Calculated properties

Q: What does r2SCAN give for MnPd7 (Fm-3m)?
A: The volume is 15 Å³ per atom.

Q: What does r2SCAN give for SrMg2Ag3 (P6/mmm)?
A: The elastic constant C11 is 81.0 GPa, the elastic constant C12 is 33.7 GPa, the elastic constant C13 is 35.7 GPa, the elastic constant C33 is 92.6 GPa and the elastic constant C44 is 24.6 GPa.